Crystal & Case & Theory & off-centre shift of tantalum relative to the lattice site [Å] \\
\hline
4H-SiC & Ta atom occupying a C lattice site, 4H phase, Ta displaced from the quasi-cubic C site on relaxation, +2 charge state with 1 unpaired spin & r²SCAN & 0.94 \\